Computed values

formula & functional & remark & result \\
\hline
decomposition of chemisorbed or physisorbed AlH2(CH2CHCH2) to surface-bound AlH(CH2CHCH2) and H on Al/Co-terminated CoAl(110) & harmonic transition-state theory on r2SCAN+rVV10//rev-vdW-DF2 & the same calculation in rev-vdW-DF2 missed its lab check on barriers; the slab's lower magnetic state isn't used & log10 of the forward rate constant in s⁻¹ (200 °C) 13.0; log10 of the forward rate constant in s⁻¹ (300 °C) 13.0; log10 of the forward rate constant in s⁻¹ (400 °C) 13.0; log10 of the backward rate constant in s⁻¹ (300 °C, per site at unit coverages) 11.3; log10 of the reaction probability per collision from the gas (300 °C) 0.0 \\
gas-phase dissociative electron attachment e⁻ + GeMe3(SiH3) → GeMe3 + SiH3⁻ & PBE0-D3(BJ)//ωB97X-D3(BJ) & not checked against measurements & thermochemical threshold energy at 0 K 1.77 eV \\